Calculated properties

According to transition-state theory on RPBE//r2SCAN+rVV10, the reaction O-Si(NCO)3* + NH3 → O-Si(NCO)2(NH2)* + HNCO (co-reactant's ligand exchange; following O-H* + Si(NCO)4 → O-Si(NCO)3* + HNCO; the grafted Si is bonded to one O of the surface) on α-cristobalite SiO$_2$(101) with a single-silanol density of 4.9 nm⁻² (in-plane supercell area of 1.63 nm²) (remark: r2SCAN+rVV10 missed its lab check on barriers; other bonds change too; the reference surface relaxed to a lower form) has a log10 of the pseudo-first-order rate constant (s⁻¹) for reaction of a free site with the gas at 1 Torr and 100 °C of -11.8, a log10 of the pseudo-first-order rate constant (s⁻¹) for reaction of a free site with the gas at 1 Torr and 200 °C of -9.0, a log10 of the pseudo-first-order rate constant (s⁻¹) for reaction of a free site with the gas at 1 Torr and 300 °C of -7.1 and a log10 of the pseudo-first-order rate constant (s⁻¹) for reaction of a free site with the gas at 1 Torr and 400 °C of -5.8.

According to RPBE, a single F adatom on bare RuO2(110) (remark: the same calculation in r2SCAN+rVV10 missed its lab check on barriers; the slab's magnetism may be an artefact) has a hopping barrier along the easiest diffusion direction of 1.023 eV.

At the DFT (r2SCAN) level, Ge solute atom at the Σ3 (112) symmetric tilt grain boundary about [1$\bar{1}$0] in fcc Rh (most open Rh substitutional site, solute coverage 1/0.71 nm⁻²) (remark: this method missed its lab check) shows a segregation energy relative to a substitutional site in bulk Rh (negative = favorable segregation) of -0.07 eV.

According to DFT (r2SCAN), substitutional Y on the Ta site in amorphous Ta$_{50}$C$_{25}$N$_{25}$ (unweighted average over sites) (remark: not checked against measurements; a learned potential made the glass; only 1 site gave a value; sites were chosen for an easy hop of the host's atom) has a binding energy with an adjacent tantalum vacancy, positive when binding is favorable of 0.41 eV, a barrier to jump into a neighbouring Ta vacancy of 1.04 eV and an excess activation energy of vacancy-mediated hopping over Ta's own (hop barrier difference less vacancy binding) of -1.12 eV.

At the RPBE-D3//r2SCAN+rVV10 level, octafluorocyclobutane adsorbed on hydroxylated monoclinic HfO2(001), with 7.6 bridging OH per nm² (coverage 0.95 per nm², intact) (remark: not checked against measurements) shows an adsorption energy (negative if bound) of -0.26 eV.

According to LAK on r2SCAN geometries, a Zn atom (bonded to 4 O; 2.08 Å from the defect) at an O vacancy (charge +2; the missing O was bonded to 1 In and 3 Zn; nearest metals Zn at 2.1 Å, Zn at 2.1 Å, In at 2.5 Å, Zn at 2.8 Å and In at 3.3 Å) in a-In-Zn-O (cation ratio In:Zn = 1:3) (remark: such values missed their lab check; a learned potential made the glass) has a C_Q (e²qQ/h) of ⁶⁷Zn of -20.9 MHz.

At the r2SCAN+rVV10 level, V_O near the GeO$_2$/Ge(001) interface (1.9 Å into the amorphous GeO2 from interface 1, total charge 0, reaction: Ge-Ge + HF → Ge-F + H-Ge) (remark: one path at one site in one model; an end point may not be fully relaxed; the products have a lower arrangement; not checked against measurements) shows a backward barrier of 1.29 eV and a total-energy change from initial to final state of 0.48 eV.

At the DFT (r2SCAN) level, an In atom (bonded to 5 O; to 6 O without the defect; 2.50 Å from the defect) at an O vacancy with one H 3.0 Å away (charge -1; as H on metal; the missing O was bonded to 2 Ga and 1 Zn; the metals nearest to the vacant site are Zn at 1.8 Å, In at 2.0 Å, In at 2.5 Å, Ga at 3.3 Å and Ga at 3.5 Å) in amorphous In-Ga-Zn-O (In:Ga:Zn = 2:3:1) (remark: such values missed their lab check, which had only other elements; a learned potential made the glass; metals trap two of the electrons, and in HSE06 such forms are almost never as stable as charge +1; includes a lasting rearrangement of the glass) shows a ¹¹⁵In nuclear quadrupole coupling constant (C_Q) of 205 MHz and an asymmetry parameter η of the electric field gradient tensor of 0.40.

According to LAK on r2SCAN geometries, a Ga atom (bonded to 5 O at 1.86 to 2.00 Å) in a-In-Ga-O (cation ratio In:Ga = 3:1) (no defects, quench #6) (remark: such values missed their lab check; a learned potential made the glass; the sign means little, as η is near 1) has a C_Q(⁷¹Ga) of -21.4 MHz.

According to DFT (r2SCAN), S$_{\mathrm{i}}$ in BN [F$\bar{4}$3m] (in the most stable geometry along its diffusion pathway) (remark: not checked against measurements) has a lowest principal elastic dipole moment at charge 0 (positive sign: defect expands the lattice) of 35.1 eV, a second-largest principal component of the elastic dipole tensor for charge state 0 (positive if the defect expands the lattice) of 40.0 eV and a maximum eigenvalue of the elastic dipole tensor P$_{ij}$ for q = 0 (positive = expansive) of 71.7 eV.

At the r2SCAN ΔSCF level, the Li$_{\mathrm{i}}$-Ca$_{\mathrm{Ga}}$ associate in GaN (charge 0, atom: N with 1 Li at 1.85 Å, 3 Ga at 1.93 to 1.94 Å and 1 Ca at 2.23 Å, 1.9 Å from the defect) (remark: such values missed their lab check) shows a N 1s core-level shift relative to the perfect crystal of -0.62 eV, an initial-state N 1s binding-energy shift with respect to the pristine crystal of -0.78 eV and a final-state contribution to the N 1s core-level shift relative to the perfect crystal of 0.16 eV.

According to DFT (PBEsol), a 5-atom Sb cluster on bare GaAs(110) (lowest form found, unreacted with the surface) (remark: the same calculation in r2SCAN+rVV10 missed its lab check) has a cluster binding energy per atom vs. separated adatoms on the surface (positive = bound) of 0.79 eV, a binding energy of one atom to the rest of the adsorbed cluster, relative to an isolated adatom (positive if bound) of 0.54 eV, a cluster binding energy per atom with respect to atoms in vacuum (> 0 if bound) of 3.01 eV and an E$_{frag}$ (3 + 2 atoms, fragments adsorbed) of 1.41 eV.

According to PBEsol on HSE06 geometries, the Mg$_{\mathrm{Si}}$-Al$_{\mathrm{Si}}$ associate in 4H-SiC [P6$_3$mc] (4H crystal, complex on hexagonal (h) and cubic (k) silicon sites, Q = 0, electron spin 3/2, roughly Cs geometry) (remark: such values missed their lab check; not corrected for spin contamination; values under 150 MHz may be the supercell's) has an electron spin dipole-dipole part of the fine-structure parameter D of 141 MHz and a magnitude of the spin-spin contribution to the fine-structure parameter E of 12 MHz.

At the DD-PBE0 on HSE06 geometries level, Sn$_{\mathrm{P}}$ in GaP (charge +1, spin 1, about C3v symmetry, nucleus: P with 4 Ga at 2.34 to 2.36 Å, 3.9 Å from the atom with the most spin, mean of 3 alike) (remark: the ground state is unsure; the isotropic part lacks core polarization) shows an isotropic hfcc a(³¹P) of 3.09 MHz and a ³¹P dipolar HFC A$_{dip}$ (A∥ = A$_{iso}$ + 2A_dip) of 3.60 MHz.

At the r2SCAN-D4//ωB97X-D3(BJ) level, the vapor-phase oxidative addition (OA) step RhCl3 + N2H4 → Rh(NH2)2Cl3 (remark: the same calculation in ωB97M-V missed its lab check on transition metals' reaction enthalpies; a ground state's spin is unsure) shows a ΔH$_r$(T = 298 K) of -219.4 kJ/mol.

According to r2SCAN on HSE06 geometries, the Ga$_{\mathrm{Al}}$-C$_{\mathrm{O}}$ associate in alpha-Al$_2$O$_3$ (charge -1, spin 1/2, about C1 symmetry, nucleus: O with 4 Al at 1.86 to 1.96 Å, 2.7 Å from the atom with the most spin, mean of 2 alike) (remark: in a test radical the isotropic part was over 25% off the all-electron value) has a ¹⁷O isotropic hyperfine coupling constant of -32.6 MHz and an electron–nuclear dipolar coupling constant T for ¹⁷O (A∥ = A$_{iso}$ + 2T) of -6.38 MHz.

At the RPBE on rescaled r2SCAN geometries level, the bound N–vacancy pair, with the vacancy on the O site, in IrO$_2$ [P4$_2$/mnm] (N with 3 Ir and 1 O neighbors, including O vacancy formation, chemical potentials from gaseous N$_2$ for N and the pure element for O) (remark: not checked against measurements) shows an E$_{sol}$ (no ZPE) of 1.78 eV and an energy of dissolution (r2SCAN ZPVE included) of 1.83 eV.

At the rev-vdW-DF2 level, the reaction N2H4* → NH2NH* + H* on Mo(321) precovered with 9.0 CO per nm² (1.11 nm² cell) (remark: the layer has a lower arrangement that the search missed; counts from the reactant's rearranged layer; the search may have missed a lower arrangement of the layer) shows a transition-state N–H bond length for the bond being broken of 1.48 Å, an imaginary frequency of the transition state (magnitude, rigid slab) of 1285 cm⁻¹, a q$_{Bader}$(ads) at the TS of -0.12 e and a ΔE$_{ZPE}$‡ for the forward reaction of -0.21 eV.

At the DFT (r2SCAN) level, interstitial germanium (Ge$_{\mathrm{i}}$) diffusion in Mo$_3$Si [Pm$\bar{3}$n] shows a Q$_B$(Ge, TS) from Bader charge analysis of -0.89 e, a magnetic moment of Ge at the transition state of 0 μ_B, a relaxation volume at the saddle point of 24.2 Å^3, a nearest germanium-silicon distance at the transition state of 2.11 Å and a nearest germanium-molybdenum distance at the transition state of 2.26 Å.

At the harmonic transition-state theory on rev-vdW-DF2 level, the reaction Ir(EtCp)(cod)* → Ir(cod)* + (EtCp)* on Ir(211) precovered with 7.7 NH per nm² (1.82 nm² cell, cod: 1,5-cyclooctadiene) (remark: this method missed its lab check on clean surfaces' barriers; an adsorbed state may be short-lived; the saddle has no imaginary mode on a rigid slab; DFT didn't follow the whole path; may be too fast, as any rise to the separated fragments isn't counted) shows a log10(k$_f$/s⁻¹) at 200 °C of 0.9, a log10(k$_f$/s⁻¹) at 300 °C of 3.1 and a log10(k$_f$/s⁻¹) at 400 °C of 4.6.

At the r2SCAN ΔSCF on r2SCAN+rVV10 geometries level, an N atom (bonded to 2 C and Hf, and to Ru of the surface; one of 2 alike) of intact adsorbed Hf(NEtMe)4 on Ru(0001), with a quarter layer of O in hcp hollows (2×2) (coverage 0.57 per nm²) (remark: its lab check passed, but had no case like this) shows a N 1s BE (vs. E$_F$, one-point calibration to experiment) of 397.92 eV.

According to HSE06 on r2SCAN geometries, an In atom (bonded to 6 O; 3.01 Å from the defect) at an O vacancy with one H 3.7 Å away (charge +1; as H on metal; the missing O was bonded to 3 In and 1 Zn; the metals nearest to the vacant site are Zn at 1.6 Å, In at 2.1 Å, In at 2.6 Å, Zn at 3.0 Å and In at 3.0 Å) in amorphous In-Ga-Zn-O (In:Ga:Zn = 5:1:3) (remark: such values missed their lab check, which had only other elements; a learned potential made the glass) has a ¹¹⁵In nuclear quadrupole coupling constant (C_Q) of 199 MHz.

According to r2SCAN with half a core hole, an O atom (neighbours Zn at 1.87 Å (which has 4 O), Zn at 1.97 Å (4 O), In at 2.03 Å (5 O); 3.18 Å from the defect) at an O vacancy (charge +2; the missing O was bonded to 2 In and 2 Zn; nearest metals In at 2.0 Å, In at 2.2 Å, Zn at 2.7 Å, Zn at 3.2 Å and Zn at 3.7 Å) in amorphous In-Ga-Zn-O (In:Ga:Zn = 1:3:2) (broadening width 1 eV, energies corrected to reproduce the experimental peak in ZnO) (remark: not checked against measurements; a learned potential made the glass) has a maximum cross-section σ$_{max}$ of the 1st of 3 O K-edge absorption peaks of 0.90 Mb, an O K-edge absorption cross section at the 2nd of 3 peaks of 1.09 Mb and an O K-edge XANES intensity at the top of peak 3 of 3 (as a cross section) of 0.49 Mb.

According to LAK on r2SCAN geometries, a Zn atom (bonded to 4 O; 2.89 Å from the defect) at an O vacancy (charge 0; the missing O was bonded to 2 In and 2 Zn; nearest metals Zn at 1.5 Å, Zn at 1.6 Å, In at 2.3 Å, In at 2.6 Å and Zn at 2.9 Å) in a-In-Zn-O (cation ratio In:Zn = 1:2) (remark: such values missed their lab check; a learned potential made the glass) has a C_Q (e²qQ/h) of ⁶⁷Zn of -29.6 MHz.

According to DFT (r2SCAN), an extra tin atom in H-free silicon oxycarbide glass containing 9% C (ensemble mean over amorphous models, lowest-energy site in each) (remark: not checked against measurements; the glass is a bond-switching model) has a charge-state transition level (+2/0) referenced to the VBM of 2.05 eV.

At the PBEsol ΔSCF on r2SCAN+rVV10 geometries level, a surface Al atom (bonded to 3 N and F; 1.8 Å below the adsorbate-free surface's top heavy atom) beside intact adsorbed HF on AlN(0001) with 3/4 ML of F (1 ML = one per top-layer Al atom) (coverage = 1.00/nm2) (remark: its lab check passed, but had no case like this; the slab has an unscreened polarization field; partly dissociated, with a bond stretched by over 18%; the slab's own field lowers the top's lines by roughly 0.55 eV against the substrate's; its calibration, in a metal, may not carry over; a bond of the surface opens) shows a binding energy E$_b$ of the aluminum 2p3/2 level with respect to the vacuum level of the surface without adsorbates (calibrated to one measured line) of 80.81 eV.

According to HSE06 on r2SCAN geometries, a Ga atom (bonded to 5 O; 3.50 Å from the defect) at an O vacancy holding one H (charge +1; as H on metal; the missing O was bonded to 1 In, 2 Ga and 1 Zn; nearest metals Ga at 1.8 Å, Zn at 2.1 Å, Ga at 2.3 Å, In at 2.4 Å and Ga at 3.5 Å) in amorphous In-Ga-Zn-O (In:Ga:Zn = 1:4:1) (remark: such values missed their lab check; a learned potential made the glass) has a C_Q(⁷¹Ga) of 24.5 MHz.

At the PBE0-D3(BJ)/SMD//B3LYP-D4 with no outer waters and a literature proton hydration energy level, the aqueous protolytic equilibrium [Hf(C$_6$H$_6$O$_7$)(H$_2$O)$_5$]²⁺ ⇄ [Hf(C$_6$H$_5$O$_7$)(H$_2$O)$_5$]⁺ + H⁺ (ligand, in any protonation state: citrate) (remark: the same calculation in ωB97M-V/SMD missed its lab check; the method's mean absolute error on like measurements is 4.1 log units) shows an acidity constant pK_a at 25 °C of -2.6.

At the PBEsol on rescaled r2SCAN geometries level, interstitial O in W2C [P-31m] (under 1 bar of O2, if no compound forms) (remark: not checked against measurements) shows a log10 of the equilibrium concentration of dissolved O in atoms per host atom at 400 °C of -2.9 and a log10 of the equilibrium concentration of dissolved O in atoms per host atom at 800 °C of -3.7.

According to PBEsol on HSE06 geometries, the S$_{\mathrm{Si}}$-Pt$_{\mathrm{Si}}$ associate in Si (charge 0, spin 1, about C3v symmetry, nucleus: S with 3 Si at 2.32 Å and 1 Pt at 2.42 Å, part of the defect, 2.42 Å from the atom with the most spin) (remark: the ground state is unsure; a mean over unlike nuclei or directions; not a gapped ground state in this method; sensitive to the k-mesh) has a ³³S NQCC of 14.7 MHz and a Voronoi spin population of the atom of 0.053 electrons.

At the DFT (LDA) level, tetragonal (P42/nmc) HfO2 with Be on 3.12% of the cation sites and compensating vacancies on 1.56% of the O sites (clamped to the polar phase's (111) plane at -2% biaxial strain, in its own lowest orientation, one quasi-random Hf31BeO63 cell) (remark: not checked against measurements; the tetragonal cell is distorted, and is tetragonal only on average) shows a mean optical dielectric constant of 5.09.

According to TASK, oxygen at an interstitial site near the junction of orthorhombic-phase Hf$_{0.5}$Zr$_{0.5}$O$_2$(100) and amorphous Al$_2$O$_3$ (4.1 Å from interface 1 in a-Al$_2$O$_3$, bonded to 3 Al for q = 0 and to 3 Al for q = -2) (remark: one site in one model; the defect moves or rebonds away from this site; its depth differs with its charge; the same calculation in HSE06 missed its lab check) has a U_eff (q = -1) of -1.59 eV.